DFT results

formula, space group, method, result
(213̄1)-oriented hexagonal HfTi₂ surface, "P6/mmm, No. 191", r2SCAN meta-GGA, WF 3.43 eV
(111)-oriented tetragonal Zr₆GeSb surface, "P4̄, No. 81", r2SCAN meta-GGA, surface formation energy 1.68 J/m²